Computed values

Y4Ni2Si3Ge (#8) was studied in WC, where its near-Fermi-level density of states (DOS, window half-width ≈ 0.4 eV) equals 0.652 states/eV per atom and its maximum site-projected spin moment equals 0.002 Bohr magnetons. Within r2SCAN+rVV10, Hf15Te10Br2 (Cm) (middle pair) is found to have a near-Fermi-level density of states (DOS, window half-width ≈ 0.4 eV) of 0.489 states/eV per atom. The point defect Ag_Ti in TiTaAl4 (#63) (1 in every 6 substituted) was studied in r2SCAN, where its near-Fermi-level density of states (DOS, window half-width ≈ 0.4 eV) equals 0.398 states/eV per atom. ZrPS (#12) was studied in rMS-RPBEl, where its near-Fermi-level density of states (DOS, window half-width ≈ 0.4 eV) equals 0.173 states/eV per atom. Within PBEsol, Au substituting for Ru in RuSn2 (I4/mcm) (1 in 8) is found to have a near-Fermi-level density of states (DOS, window half-width ≈ 0.4 eV) of 0.556 states/eV per atom. Within TM, the point defect Zr_Ti in cubic TiF3 (1 in every 8 substituted) is found to have a near-Fermi-level density of states (DOS, window half-width ≈ 0.4 eV) of 0.511 states/eV per atom, a spin polarization P close to the Fermi level of 98.82 %, a total magnetic moment per cell of 8 Bohr magnetons and a maximum site-projected spin moment of 1.064 Bohr magnetons. RuIr (#187) was studied in WC, where its near-Fermi-level density of states (DOS, window half-width ≈ 0.4 eV) equals 0.915 states/eV per atom. Sc3Rh4Zn (R-3m) was studied in r2SCAN+D3(BJ)-ATM (remark: doubtful: the k-mesh, or the interpolation on it, may be too coarse), where its near-Fermi-level density of states (DOS, window half-width ≈ 0.4 eV) equals 0.303 states/eV per atom. Within r2SCAN, the point defect In_Sn (site 1 of 2) in Cd3Sn4HgTe8 (#12) (1 in every 8 substituted) is found to have a near-Fermi-level density of states (DOS, window half-width ≈ 0.4 eV) of 0.282 states/eV per atom. Bi substituting for In (next to 2 In and 10 Sr) in Sr7In3O2 (P2/m) (1 in 6) was studied in PBEsol, where its near-Fermi-level density of states (DOS, window half-width ≈ 0.4 eV) equals 0.438 states/eV per atom. Within r2SCAN, the neutral point defect Se_i in CuGeAsSe (#160) (28-atom host supercell) is found to have a near-Fermi-level density of states (DOS, window half-width ≈ 0.4 eV) of 0.295 states/eV per atom. ZrCu9Zn2 (#12) was studied in HSE06, where its near-Fermi-level density of states (DOS, window half-width ≈ 0.4 eV) equals 0.387 states/eV per atom.